Calculated properties

## KNaPdS2(010) surface (Cmc2_1), 11.0 Å film
GGA-PBEsol results
ionization potential (IP): 3.58 eV

## ScAl3Te6 (R3)
r²SCAN results
formation energy per atom: -0.64 eV per atom

## Ti4MoBi (C2/m)
vdW-DF3-opt2 results
average DOS within approximately ±0.4 eV of the Fermi level: 0.912 states/eV per atom

## PbFe2HfO6 (Amm2)
TPSSh results
remark: not the ground state
calculated largest spacing between adjacent energy levels near the Fermi level: 1.440 eV
calculated E_LUMO − E_HOMO: 1.440 eV
largest single-site spin moment (m_max): 4.028 Bohr magnetons